Task: estimate the DFT-r2SCAN result for substitutional manganese on the indium site in indium gallium zinc oxide in R3m (ordered model, q = +1, spin moment 3 μ_B).
Answer: on-site IFC of Mn (softest axis) 19.2 eV/Å², Mn self-force constant in the principal direction of intermediate stiffness 23.7 eV/Å² and on-site force constant of Mn along the stiffest direction 23.7 eV/Å²